First-principles data

With r2SCAN+rVV10, we obtain for the scandium thiophosphate (0 1 0) surface (P-1) (S-terminated, with S and P beneath, from the bulk band edges) an electron affinity of 4.78 eV.

Calculations on the (0001) surface of CaCuAs (P63/mmc) (ending in half a plane of Ca over CuAs, from the bulk band edges) with r2SCAN (remark: The ionisation energy lies outside the usual range, so it may be wrong) yield an electron affinity of 1.37 eV.

Calculations on the (110) surface of CuAlGeSe4 (I-4) (ending in half a plane of AlSe2 over Se, from the bulk band edges) with r2SCAN yield an electron affinity of 4.87 eV.

With HSE06, we obtain for the Cs2Ge2Se5 (0 1 0) surface (C2/c) (Se-terminated, with 2 Se beneath, from the bulk band edges) an electron affinity of 2.78 eV.